rutile-type WO$_{2}$, (100)-oriented surface, 12.5 Å thick film
functional: r²SCAN
average DOS within approximately ±0.2 eV of the Fermi level: 0.255 states/eV per atom

Ti$_{3}$Cu$_{2}$Al (space group No. 59), (010)-oriented surface, 16.7 Å thick film
functional: GGA-PBE
average DOS within approximately ±0.2 eV of the Fermi level: 0.782 states/eV per atom

Zr$_{2}$AlN$_{3}$ (space group No. 139)
functional: GGA-PBEsol
average DOS within approximately ±0.2 eV of the Fermi level: 0.199 states/eV per atom

D023 HfAl$_{3}$, (100)-oriented surface, 4.0 Å thick film
functional: GGA-PBE
average DOS within approximately ±0.2 eV of the Fermi level: 0.552 states/eV per atom